Computed values

Q: What does r2SCAN meta-GGA give for an O atom (bonded to 3 In and 2 Ga; to 3 In and 1 Ga without the defect; 2.82 Å from the defect) at an O vacancy (charge +2; the missing O was bonded to 3 In and 1 Ga; nearest metals In at 2.2 Å, In at 2.3 Å, Ga at 2.3 Å, In at 2.7 Å and In at 3.4 Å) in amorphous InGaZnO4 (cooled at 270 K/ps) (remark: such values missed their lab check; a learned potential made the glass; the structure isn't a minimum in HSE06)?
A: The NQCC C_Q for ¹⁷O is 3.09 MHz and the electric-field-gradient (EFG) asymmetry η is 0.44.

Q: What does r2SCAN+rVV10//rev-vdW-DF2 give for the reaction (Cp)* → cyclo[CCHCHCHCH]* + H* on Si-terminated ZrSi2(021) (axes c < a < b) (remark: not checked against measurements)?
A: The reaction energy for separately adsorbed reactants and products is -0.57 eV.

Q: What does optB88-vdW//rev-vdW-DF2 give for COH on Al/Sc-terminated Al₃Sc(111) (remark: the same calculation in rev-vdW-DF2 missed its lab check)?
A: The reaction energy to form it from the gases CH₄, H₂O and H₂ is 2.04 eV.

Task: estimate the harmonic transition-state theory on RPBE//rev-vdW-DF2 result for the reaction HCO* → CH* + O* on Ir(111) precovered with 7.8 O per nm² (1.03 nm² cell).
Answer: log10 of the forward rate coefficient in s⁻¹ at 200 °C -7.3, log10 of the forward rate coefficient in s⁻¹ at 300 °C -3.7, log10 of the forward rate coefficient in s⁻¹ at 400 °C -1.2 and log10(k_rev/s⁻¹) at 300 °C, per site at unit coverages 5.5

Task: estimate the RPBE ΔSCF on r2SCAN+rVV10 geometries result for a C atom (bonded to H, 2 C and Hf; one of 10 alike) of intact adsorbed HfCp2Me2 on (2×2)-O/Ru(0001) (0.25 ML, hcp hollow) (coverage 0.99 per nm²) (remark: its lab check passed, but had no case like this; at best metastable, as a reacted form is lower; the hole is probably overscreened in this small cell).
Answer: binding energy of the C 1s photoemission line (zero at the Fermi level, calibrated using one measured line) 285.29 eV

Task: estimate the transition-state theory on rev-vdW-DF2//r2SCAN+rVV10 result for the reaction [CO2]H* + RuO4 → [CO2]ORuO2(OH)* at a full inhibitor layer of HCOOH (bound by HCOOH + NH2* → CHO2* + NH3; 4.3 per nm²) on amorphous Si₃N₄ with 4.3 NH₂ and 4.3 NH per 100 Å² of surface (1.16 nm² cell, gas at 10 Pa) (remark: not checked against measurements; its edge-sharing tetrahedra may be unusually reactive; one patch of a glass that a learned potential made; the slab has a lower form; with estimated vibrations).
Answer: common logarithm of the net per-site reaction rate in s⁻¹ at 150 °C, competition from other reactions ignored -3.7, common logarithm of the net per-site reaction rate in s⁻¹ at 250 °C, competition from other reactions ignored -3.1 and common logarithm of the net per-site reaction rate in s⁻¹ at 350 °C, competition from other reactions ignored -2.6

Q: What does HSE06 ΔSCF on r2SCAN+rVV10 geometries give for a C atom (in C2H6AlO; bonded to 3 H and C) of the adsorbed product of the step O-AlEt2* + H2O → O-AlEt(OH)* + C2H6 (earlier: AlEt3 monomer binds at O-H and loses Et as C2H6) on (101) face of alpha-cristobalite SiO₂ carrying 4.9 hydroxyls per square nanometre as single silanols (coverage 0.61 per nm²) (remark: its lab check passed, but had no case like this; the product may have lower forms)?
A: The C 1s core-electron binding energy (CEBE) from the adsorbate-free substrate's vacuum level on a scale anchored to one measured line is 289.83 eV.

Task: estimate the ωB97M-V/C-PCM//B3LYP-D4 result for the reaction in water with NH₂OH and Hf(OH)₃(OHf(OH)₃) as reactants and Hf(OH)₃(ONH₂) and Hf(OH)₄ as products (undissociated molecules at 1 mol/L in pure water, no explicit solvent) (remark: checked against only a few measurements).
Answer: reaction Gibbs energy Δ_rG at 25 °C -18.2 kJ mol⁻¹

Q: What does r2SCAN on r2SCAN+rVV10 geometries give for a surface Al atom (bonded to 6 Ru and 3 Al, and to S of the adsorbate; level with the adsorbate-free surface's top heavy atom) beside intact adsorbed COS on pristine RuAl (110) facet (coverage 1.00 per nm²) (remark: at best metastable, as a reacted form is lower)?
A: The Bader effective charge of aluminum in the ground state is 1.91 e and the Q_Bader of Al (final state, incl. core-hole charge) is 0.59 e.

Q: What does PBEsol ΔSCF on r2SCAN+rVV10 geometries give for a surface Ti atom (bonded to 8 Si, and to C of the adsorbate; 0.1 Å below the adsorbate-free surface's top heavy atom) beside reacted GaMe3 (split into C2H6Ga (on Si and Ti) and CH3 (on Si and Ti)) on bare C54-TiSi2(001) (coverage 0.64 per nm²) (remark: its lab check passed, but had no case like this; the thin slab distorts; the surface is metastable, as it has a lower form; its calibration, in a metal, may not carry over; other products may be lower)?
A: The binding energy of the Ti 2p3/2 photoemission line (zero at the Fermi level, calibrated using one measured line) is 453.66 eV.

Q: What does r2SCAN on r2SCAN+rVV10 geometries give for the reaction Si-O + H2 → Si-H + H-O of one molecule with one Si-O bond in OSG network (SiCOH) of composition Si₃₀C₁₀O₅₅H₃₀ with a third as many CH3 groups as silicon atoms (at one 1.63 Å bond picked for a low transition state, with the attacked Si bonded to 4 O, and the leaving O to 2 Si at an angle of 126° to the bond) (remark: not checked against measurements; the glass is a bond-switching model)?
A: The pre-reactive complex energy relative to the separated reactants (free molecule and empty glass) is -0.04 eV.

Q: What does r2SCAN meta-GGA give for scandium-doped wurtzite AlN (16.7% of cation sites) ((0001) film at +1% biaxial strain, one quasi-random Al40Sc8N48 cell) (remark: not checked against measurements)?
A: The open-circuit longitudinal sound velocity along the c axis is 9.68 km/s.

Q: What does r2SCAN meta-GGA give for Al in place of Sc at the Al₃Sc(111) / TaN(0001) (WC-type, N-terminated) coincidence interface (one antisite atom per 0.87 nm², matched at 1:4 surface cells, rotated by 0°, TaN strained by -1.6% and -1.6%) (remark: not checked against measurements; an idealized interface, with no sites tried inside the TaN)?
A: The energy change on moving the solute from a substitutional site in bulk Al₃Sc to the most stable segregation site is -1.06 eV.

Q: What does ωB97M-V/SMD//B3LYP-D4 give for the first intermediate in the aqueous cleavage of the Si-O bond of Si(CH(CH3)2)(OH)2-OSiH3 (a cluster model of a low-k film or a silane's monolayer) by HF (3 further explicit waters, etchant at 1 mol/L, associative path; at this point: adduct)?
A: The Wiberg bond order between the central Si and the leaving O is 0.47, the IAO partial charge of the central Si is 1.80 e, the leaving-oxygen IAO charge is -0.98 e and the Wiberg bond index of the newly formed Si–F bond is 0.45.

Task: estimate the PBEsol on HSE06 geometries result for a Cl-for-O substitution (ClO) in monoclinic ZrO₂ (#14) (charge +2, spin 1/2, on the O site with 3 Zr at a mean 2.09 Å, about C1 symmetry, nucleus: Zr with 6 O at 2.03 to 2.20 Å and 1 Cl at 2.48 Å, 4.2 Å from the atom with the most spin) (remark: this charge is never the stable one; the isotropic part is numerically unsure by about 3 MHz; the isotropic part lacks core polarization).
Answer: isotropic hyperfine parameter a for zirconium-91 2.45 MHz

Q: What does ωB97X-D3(BJ) give for gaseous CuCl(NMe3)⁻ (doublet, anion of: chloro(trimethylamine)copper) (remark: the ion is at best metastable)?
A: The zero point energy (ZPE) is 3.347 eV.

Task: estimate the harmonic transition-state theory on optB88-vdW//rev-vdW-DF2 result for the reaction Al(CH3CH(CH2)CH3)2(CH2CHCH2)* → Al(CH3CH(CH2)CH3)(CH2CHCH2)* + CH3CH(CH2)CH3* on Al/Ni-terminated NiAl(110) (remark: the same calculation in rev-vdW-DF2 missed its lab check on barriers; the barrier may be far too high, as the path may not begin at the reactant's lowest pose).
Answer: log10 of the forward rate coefficient in s⁻¹ at 200 °C 8.5, log10 of the forward rate coefficient in s⁻¹ at 300 °C 9.2, log10 of the forward rate coefficient in s⁻¹ at 400 °C 9.7, log10(k_rev/s⁻¹) at 300 °C, per site at unit coverages 7.5 and log10 of the reaction probability per gas-surface collision at 300 °C 0.0

Q: What does r2SCAN meta-GGA give for an In atom (bonded to 5 O at 2.03 to 2.25 Å) in amorphous In-Ga-Zn-O (In:Ga:Zn = 3:1:2) (defect-free, quenched sample 6) (remark: such values missed their lab check, which had only other elements; a learned potential made the glass)?
A: The ¹¹⁵In quadrupole coupling C_Q (eQV_zz/h) is 123 MHz and the electric-field-gradient (EFG) asymmetry η is 0.58.

Q: What does transition-state theory on r2SCAN+rVV10 give for the reaction C4H9S* → C4H8 + SH* at a full inhibitor layer of butanethiol (bound by BuSH + OH* → C4H9S* + H2O; 4.1 per nm²) on OH-terminated a-MoO₃ (4.1 OH/nm²) as a model for molybdenum native oxide (1.46 nm² cell) (remark: this method missed its lab check on layers' densities and losses; its electronic state is in doubt; may be too low, as electrons probably enter the slab's coarsely sampled conduction band; one patch of a glass that a learned potential made)?
A: The Arrhenius activation energy of the forward reaction at 250 °C is 1.94 eV, the log10 of the forward Arrhenius prefactor in s⁻¹ at 250 °C is 13.6, the log10 of the forward rate constant in s⁻¹ at 250 °C is -5.1 and the log10 of the reverse rate constant in s⁻¹ at 250 °C is 1.6.

Q: What does transition-state theory on r2SCAN+rVV10 give for the reaction O-H* + AlMe2(OiPr) → O-AlMe(OiPr)* + CH4 (AlMe2(OiPr) = isopropoxodimethylaluminium) at a full inhibitor layer of bis(dimethylamino)dimethylsilane (bound by SiMe2(NMe2)2 + H* → SiC4H12N* + C2H7N; 1.8 per nm²), less one molecule per cell, on amorphous Al₂O₃ with 7.2 OH/nm² (1.11 nm² cell, gas at 10 Pa) (remark: not checked against measurements; one patch of a glass that a learned potential made; the slab has a lower form; with estimated vibrations)?
A: The Arrhenius activation energy of the surface reaction starting from the adsorbed state at 250 °C is 0.54 eV, the log10 of the frequency factor for reaction of the adsorbed molecule in s⁻¹ at 250 °C is 13.9, the common logarithm of the forward reaction rate coefficient (per second, from the adsorbed state) at 250 °C is 8.8, the log10 of the reverse rate constant in s⁻¹ at 250 °C is -0.7 and the log10 of the reactive sticking probability at 250 °C is 0.0.

Q: What does B3LYP-D4/C-PCM with 12 explicit outer waters give for [TiO(OH)₃]− in water (tetrahedral, singlet)?
A: The average Ti–O(oxo) bond length is 1.717 angstrom, the average Ti–O distance to the hydroxo ligands is 1.867 angstrom, the mean number of solute–H···OH₂ hydrogen bonds to the outer waters is 3 and the ⟨n_HB⟩ accepted from outer-shell waters is 6.5.

Task: estimate the r2SCAN-D4//ωB97X-D3(BJ) result for the gas-phase dissociative electron attachment e⁻ + nPrNH2 → nPr⁻ + NH2 (parent molecule: propylamine) (remark: not checked against measurements).
Answer: thermochemical onset at 0 K 3.46 eV

Task: estimate the transition-state theory on r2SCAN+rVV10 result for the reaction [C5H7O2]* + Mo(NtBu)2(NMe2)2 → NMe2* + [C5H7O2]Mo(NtBu)2(NMe2)* (Mo(NtBu)2(NMe2)2 = bis(tert-butylimido)bis(dimethylamido)molybdenum) at a full inhibitor layer of acetylacetone (enol) (bound by Hacac → C5H7O2* + ½ H2; 2.7 per nm²) on clean W(110) surface (1.48 nm² cell, gas at 10 Pa) (remark: not checked against measurements; a higher saddle may lie on the way; with estimated vibrations).
Answer: Arrhenius activation energy of the surface reaction starting from the adsorbed state at 250 °C 3.81 eV, log10 of the frequency factor for reaction of the adsorbed molecule in s⁻¹ at 250 °C 9.3, common logarithm of the forward reaction rate coefficient (per second, from the adsorbed state) at 250 °C -27.4, log10 of the reverse rate constant in s⁻¹ at 250 °C 0.5 and log10(forward TOF / s⁻¹) at 250 °C, without the back reaction -35.5

Task: estimate the HSE06 hybrid DFT result for K on Ti's site in rutile TiO2 (P42/mnm).
Answer: nearest-neighbor K-O distance (charge state +1) 2.31 angstrom, K displacement from the ideal lattice site, charge state +1 1.20 angstrom, nearest-neighbor K-O distance (charge state -1) 2.31 angstrom, K displacement from the ideal lattice site, charge state -1 0.63 angstrom, nearest-neighbor K-O distance (charge state -3) 2.26 angstrom and K displacement from the ideal lattice site, charge state -3 0.14 angstrom

Q: What does r2SCAN+rVV10 with HSE06 band edges give for Mo in an interstitial position (Moᵢ) in wurtzite CdSe (with the pure elements as reservoirs) (remark: a lower state may be missing; an unsure finite-size correction; not checked against measurements)?
A: The ΔH_f (E_F = E_VBM + E_g/2) is 2.67 eV and the equilibrium charge state for a mid-gap Fermi level is 3 e.

Q: What does ωB97M-V//ωB97X-D3(BJ) give for gaseous MoHBr3 (remark: the singlet is spin-contaminated, so the true gap may be twice this)?
A: The singlet–triplet gap (E_S − E_T) is 38.4 kJ mol⁻¹.

Task: estimate the LAK on r2SCAN geometries result for a Zn atom (bonded to 4 O; 3.46 Å from the defect) at an O vacancy holding two H (charge +2; as one H on metal and a hydroxyl; the missing O was bonded to 1 In and 2 Zn; nearest metals Zn at 1.9 Å, In at 2.2 Å, Zn at 2.4 Å, In at 3.1 Å and Zn at 3.6 Å) in amorphous In-Ga-Zn-O (In:Ga:Zn = 2:1:3) (remark: such values missed their lab check; a learned potential made the glass).
Answer: ⁶⁷Zn quadrupolar coupling constant C_Q 17.8 MHz

Q: What does r2SCAN+rVV10 give for a 180° domain wall of (010) orientation in Hf₀.₅Zr₀.₅O₂ in its polar orthorhombic Pca2_1 structure (with the tetragonal pattern kept and the polar layers shifted by half a cell, cations ordered in planes that alternate along c, at -1% biaxial strain across the polar axis)?
A: The mean Hf bond length inside a domain is 2.135 angstrom, the mean Zr bond length inside a domain is 2.150 angstrom, the Hf mean bond length (domain wall) is 2.169 angstrom, the Zr mean bond length (domain wall) is 2.184 angstrom, the mean bond length l_av of Hf at the top of the barrier to domain-wall motion is 2.218 angstrom and the mean bond length l_av of Zr at the top of the barrier to domain-wall motion is 2.226 angstrom.

Q: What does HSE06 on r2SCAN+rVV10 geometries give for zinc blende ZnO (stress-free) (remark: this method missed its lab check)?
A: The theoretical band gap is 2.44 eV.

Q: What does scalar-relativistic MP2 give for an isolated pair of neutral He and Na atoms (lowest electronic state found, head-on collision, by centre-of-mass energy) (remark: not checked against measurements)?
A: The minimum internuclear distance at a collision energy of 1 eV is 1.580 angstrom, the minimum internuclear distance at a collision energy of 3 eV is 1.289 angstrom, the minimum internuclear distance at a collision energy of 10 eV is 1.008 angstrom, the minimum internuclear distance at a collision energy of 30 eV is 0.756 angstrom, the minimum internuclear distance at a collision energy of 100 eV is 0.4542 angstrom and the minimum internuclear distance at a collision energy of 300 eV is 0.2724 angstrom.

Q: What does r2SCAN+rVV10//rev-vdW-DF2 give for the reaction MoO(Cp)* → Mo(Cp)* + O* on Mo(110) (remark: this method puts whole depositions too far uphill)?
A: The reaction energy for separately adsorbed reactants and products is -0.08 eV.

Task: estimate the transition-state theory on rev-vdW-DF2//r2SCAN+rVV10 result for the reaction O-[C3H9Si]* + Hf(NMe2)4 → O-Hf(NMe2)3* + [C3H9Si]NMe2 (Hf(NMe2)4 = tetrakis(dimethylamido)hafnium) at a full inhibitor layer of (diethylamino)trimethylsilane (bound by SiMe3(NEt2) + H* → SiC3H9* + C4H11N; 2.5 per nm²), less one molecule per cell, on amorphous HfO₂ with 6.7 OH/nm² (1.19 nm² cell, gas at 10 Pa) (remark: not checked against measurements; an unconfirmed saddle; one patch of a glass that a learned potential made; other bonds change too; with estimated vibrations).
Answer: common logarithm of the net per-site reaction rate in s⁻¹ at 150 °C, competition from other reactions ignored -16.1, common logarithm of the net per-site reaction rate in s⁻¹ at 250 °C, competition from other reactions ignored -14.5 and common logarithm of the net per-site reaction rate in s⁻¹ at 350 °C, competition from other reactions ignored -13.4